DFT results

Q: What does r2SCAN meta-GGA give for a Zn atom (bonded to 3 O; to 4 O without the defect; 2.50 Å from the defect) at an O vacancy with one H 4.2 Å away (charge -1; as H on metal; the missing O was bonded to 2 In and 2 Zn; the metals nearest to the vacant site are In at 1.6 Å, Zn at 2.0 Å, Zn at 2.5 Å, In at 3.1 Å and Zn at 3.3 Å) in amorphous ternary oxide containing indium and zinc in a mole ratio of 1 to 2 (remark: not checked against measurements; a learned potential made the glass; it may ionize in a larger cell; metals trap two of the electrons, and in HSE06 such forms are almost never as stable as charge +1; without the cell's charged background, about 0.2 eV higher per unit of positive charge; with the core hole its sign may differ)?
A: The Zn 1s BE shift (initial state only) vs. mean Zn BE of the defect-free film is 0.78 eV and the defect-induced initial-state shift in the Zn 1s binding energy of the same atom is 0.81 eV.

Q: What does r2SCAN meta-GGA give for a Zn atom (bonded to 4 O; 3.45 Å from the defect) at an O vacancy (charge 0; the missing O was bonded to 2 Ga and 1 Zn; nearest metals Ga at 1.6 Å, Ga at 1.7 Å, Zn at 2.7 Å, Ga at 3.4 Å and Zn at 3.5 Å) in amorphous In-Ga-Zn oxide (In:Ga:Zn = 2:3:1) (remark: not checked against measurements; a learned potential made the glass; with the core hole its sign may differ)?
A: The Zn 1s BE shift (initial state only) vs. mean Zn BE of the defect-free film is 0.09 eV and the defect-induced initial-state shift in the Zn 1s binding energy of the same atom is 0.02 eV.

Task: estimate the r2SCAN meta-GGA result for a Zn atom (bonded to 5 O; 3.54 Å from the defect) at an O vacancy with one H 2.7 Å away (charge -1; as H on metal; the missing O was bonded to 1 In and 3 Zn; the metals nearest to the vacant site are In at 1.4 Å, Zn at 2.2 Å, Zn at 2.4 Å, Zn at 3.0 Å and In at 3.2 Å) in InGaZnO4 in the amorphous phase (remark: not checked against measurements; a learned potential made the glass; metals trap two of the electrons, and in HSE06 such forms are almost never as stable as charge +1; includes a lasting rearrangement of the glass; without the cell's charged background, about 0.2 eV higher per unit of positive charge; with the core hole its sign may differ).
Answer: Zn 1s BE shift (initial state only) vs. mean Zn BE of the defect-free film 0.19 eV and defect-induced initial-state shift in the Zn 1s binding energy of the same atom -0.07 eV

Task: estimate the r2SCAN meta-GGA result for a Zn atom (bonded to 4 O; to 5 O without the defect; 2.30 Å from the defect) at an O vacancy holding two H (charge +2; as one H on metal and a hydroxyl; the missing O was bonded to 1 Ga and 3 Zn; nearest metals Ga at 1.7 Å, Zn at 2.1 Å, Zn at 2.1 Å, Zn at 2.3 Å and Zn at 3.4 Å) in amorphous ternary oxide containing gallium and zinc in a mole ratio of 1 to 5 (remark: not checked against measurements; a learned potential made the glass; without the cell's charged background, about 0.2 eV higher per unit of positive charge; with the core hole its sign may differ).
Answer: Zn 1s BE shift (initial state only) vs. mean Zn BE of the defect-free film 0.17 eV and defect-induced initial-state shift in the Zn 1s binding energy of the same atom 0.34 eV

Q: What does r2SCAN meta-GGA give for a Zn atom (bonded to 4 O; to 3 O without the defect; 3.81 Å from the defect) at interstitial H (charge -1; as a hydroxyl; nearest metals Ga at 2.3 Å, Zn at 2.6 Å, Ga at 2.6 Å, In at 2.8 Å and In at 2.8 Å) in amorphous In-Ga-Zn-O (In:Ga:Zn = 2:1:3) (remark: not checked against measurements; a learned potential made the glass; metals trap two of the electrons, and in HSE06 such forms are almost never as stable as charge +1; includes a lasting rearrangement of the glass; without the cell's charged background, about 0.2 eV higher per unit of positive charge; with the core hole its sign may differ)?
A: The Zn 1s BE shift (initial state only) vs. mean Zn BE of the defect-free film is 0.26 eV and the defect-induced initial-state shift in the Zn 1s binding energy of the same atom is -0.26 eV.

Task: estimate the r2SCAN meta-GGA result for a Zn atom (with a share of the trapped electrons; neighbours O at 1.93, 2.08 and 2.13 Å; nearest metal Zn at 2.46 Å; 1.64 Å from the defect) at an O vacancy with one H 2.7 Å away (charge -1; as H on metal; the missing O was bonded to 1 In and 3 Zn; the metals nearest to the vacant site are Zn at 1.6 Å, Zn at 1.8 Å, In at 2.0 Å, Zn at 2.2 Å and Zn at 3.1 Å) in amorphous In-Ga-Zn-O (In:Ga:Zn = 5:1:6) (remark: not checked against measurements; a learned potential made the glass; it may ionize in a larger cell; metals trap two of the electrons, and in HSE06 such forms are almost never as stable as charge +1; without the cell's charged background, about 0.2 eV higher per unit of positive charge; with the core hole its sign may differ).
Answer: Zn 1s BE shift (initial state only) vs. mean Zn BE of the defect-free film 0.67 eV and defect-induced initial-state shift in the Zn 1s binding energy of the same atom 0.54 eV

Task: estimate the r2SCAN meta-GGA result for a Zn atom (bonded to 5 O; 2.71 Å from the defect) at interstitial H (charge +1; as a hydroxyl; nearest metals Zn at 2.3 Å, Zn at 2.4 Å, Ga at 2.6 Å, Zn at 2.7 Å and Zn at 3.1 Å) in amorphous ternary oxide containing gallium and zinc in a mole ratio of 1 to 2 (remark: not checked against measurements; a learned potential made the glass; includes a lasting rearrangement of the glass; without the cell's charged background, about 0.2 eV higher per unit of positive charge; with the core hole its sign may differ).
Answer: Zn 1s BE shift (initial state only) vs. mean Zn BE of the defect-free film -0.23 eV and defect-induced initial-state shift in the Zn 1s binding energy of the same atom 0.01 eV

Task: estimate the r2SCAN meta-GGA result for a Zn atom (bonded to 5 O; 2.81 Å from the defect) at interstitial H (charge -1; as a hydroxyl; nearest metals Zn at 2.4 Å, Ga at 2.4 Å, In at 2.7 Å, Zn at 2.8 Å and Zn at 2.8 Å) in amorphous In-Ga-Zn-O (In:Ga:Zn = 1:3:2) (remark: not checked against measurements; a learned potential made the glass; metals trap two of the electrons, and in HSE06 such forms are almost never as stable as charge +1; without the cell's charged background, about 0.2 eV higher per unit of positive charge; with the core hole its sign may differ).
Answer: Zn 1s BE shift (initial state only) vs. mean Zn BE of the defect-free film 0.10 eV and defect-induced initial-state shift in the Zn 1s binding energy of the same atom 0.07 eV

Task: estimate the r2SCAN meta-GGA result for a Zn atom (bonded to 4 O; 3.98 Å from the defect) at an O vacancy (charge 0; the missing O was bonded to 3 Ga; nearest metals Ga at 1.3 Å, Ga at 1.8 Å, Ga at 2.9 Å, Zn at 3.4 Å and Ga at 3.5 Å) in amorphous ternary oxide containing gallium and zinc in a mole ratio of 2 to 1 (remark: not checked against measurements; a learned potential made the glass; includes a lasting rearrangement of the glass; with the core hole its sign may differ).
Answer: Zn 1s BE shift (initial state only) vs. mean Zn BE of the defect-free film 0.13 eV and defect-induced initial-state shift in the Zn 1s binding energy of the same atom 0.29 eV

Q: What does r2SCAN meta-GGA give for a Zn atom (with a share of the trapped electrons; neighbours O at 2.05, 2.08 and 2.13 Å; nearest metal Ga at 2.60 Å; 1.84 Å from the defect) at an O vacancy (charge 0; the missing O was bonded to 2 Ga and 1 Zn; nearest metals Ga at 1.3 Å, Zn at 1.8 Å, Ga at 2.4 Å, Ga at 2.9 Å and Zn at 3.5 Å) in amorphous ternary oxide containing gallium and zinc in a mole ratio of 5 to 1 (remark: not checked against measurements; a learned potential made the glass; with the core hole its sign may differ)?
A: The Zn 1s BE shift (initial state only) vs. mean Zn BE of the defect-free film is 0.27 eV and the defect-induced initial-state shift in the Zn 1s binding energy of the same atom is 0.58 eV.

Q: What does r2SCAN meta-GGA give for a Zn atom (with a share of the trapped electrons; neighbours O at 1.95, 1.97 and 2.00 Å; nearest metal In at 2.64 Å; 5.17 Å from the defect) at interstitial H (charge -1; as a hydroxyl; nearest metals In at 2.6 Å, In at 2.6 Å, Ga at 2.7 Å, Ga at 2.8 Å and Ga at 3.0 Å) in amorphous In-Ga-Zn-O (In:Ga:Zn = 1:2:1) (remark: not checked against measurements; a learned potential made the glass; metals trap two of the electrons, and in HSE06 such forms are almost never as stable as charge +1; includes a lasting rearrangement of the glass; without the cell's charged background, about 0.2 eV higher per unit of positive charge; with the core hole its sign may differ)?
A: The Zn 1s BE shift (initial state only) vs. mean Zn BE of the defect-free film is 0.67 eV and the defect-induced initial-state shift in the Zn 1s binding energy of the same atom is 0.64 eV.

Task: estimate the r2SCAN meta-GGA result for a Zn atom (bonded to 4 O; 3.68 Å from the defect) (the lower in shift of 2 such) at an O vacancy with one H 4.2 Å away (charge -1; as H on metal; the missing O was bonded to 1 Ga and 3 Zn; the metals nearest to the vacant site are Zn at 1.4 Å, Zn at 1.4 Å, Zn at 1.6 Å, Zn at 3.4 Å and Zn at 3.4 Å) in amorphous In-Ga-Zn-O (In:Ga:Zn = 1:3:6) (remark: not checked against measurements; a learned potential made the glass; metals trap two of the electrons, and in HSE06 such forms are almost never as stable as charge +1; without the cell's charged background, about 0.2 eV higher per unit of positive charge; with the core hole its sign may differ).
Answer: Zn 1s BE shift (initial state only) vs. mean Zn BE of the defect-free film 0.01 eV and defect-induced initial-state shift in the Zn 1s binding energy of the same atom 0.08 eV

Q: What does r2SCAN meta-GGA give for a Zn atom (bonded to 4 O; 3.56 Å from the defect) at interstitial H (charge -1; as H on metal; nearest metals In at 1.9 Å, In at 1.9 Å, In at 2.3 Å, In at 3.0 Å and Zn at 3.6 Å) in amorphous In-Zn oxide (In:Zn = 5:1) (remark: not checked against measurements; a learned potential made the glass; usually not the lowest form at this charge; without the cell's charged background, about 0.2 eV higher per unit of positive charge; with the core hole its sign may differ)?
A: The Zn 1s BE shift (initial state only) vs. mean Zn BE of the defect-free film is 0.02 eV and the defect-induced initial-state shift in the Zn 1s binding energy of the same atom is -0.17 eV.

Q: What does r2SCAN meta-GGA give for a Zn atom (bonded to 4 O; 3.93 Å from the defect) at an O vacancy holding two H (charge +2; as one H on metal and a hydroxyl; the missing O was bonded to 1 In and 3 Zn; nearest metals In at 1.9 Å, Zn at 2.2 Å, Zn at 2.2 Å, Zn at 2.3 Å and In at 3.3 Å) in amorphous In-Zn oxide (In:Zn = 1:3) (remark: not checked against measurements; a learned potential made the glass; without the cell's charged background, about 0.2 eV higher per unit of positive charge; with the core hole its sign may differ)?
A: The Zn 1s BE shift (initial state only) vs. mean Zn BE of the defect-free film is 0.15 eV and the defect-induced initial-state shift in the Zn 1s binding energy of the same atom is -0.07 eV.

Q: What does r2SCAN meta-GGA give for a Zn atom (bonded to 5 O; 2.48 Å from the defect) at interstitial H (charge -1; as a hydroxyl; nearest metals In at 2.3 Å, Zn at 2.5 Å, In at 2.5 Å, In at 2.7 Å and Zn at 3.0 Å) in amorphous In-Ga-Zn-O (In:Ga:Zn = 5:1:3) (remark: not checked against measurements; a learned potential made the glass; metals trap two of the electrons, and in HSE06 such forms are almost never as stable as charge +1; includes a lasting rearrangement of the glass; without the cell's charged background, about 0.2 eV higher per unit of positive charge; with the core hole its sign may differ)?
A: The Zn 1s BE shift (initial state only) vs. mean Zn BE of the defect-free film is 0.10 eV and the defect-induced initial-state shift in the Zn 1s binding energy of the same atom is 0.12 eV.

Q: What does r2SCAN meta-GGA give for a Zn atom (bonded to 4 O; 3.07 Å from the defect) at interstitial H (charge +1; as a hydroxyl; nearest metals Zn at 2.3 Å, Ga at 2.4 Å, Zn at 2.5 Å, Ga at 2.6 Å and Zn at 3.1 Å) in amorphous In-Ga-Zn oxide (In:Ga:Zn = 1:1:4) (remark: not checked against measurements; a learned potential made the glass; includes a lasting rearrangement of the glass; without the cell's charged background, about 0.2 eV higher per unit of positive charge; with the core hole its sign may differ)?
A: The Zn 1s BE shift (initial state only) vs. mean Zn BE of the defect-free film is -0.02 eV and the defect-induced initial-state shift in the Zn 1s binding energy of the same atom is -0.08 eV.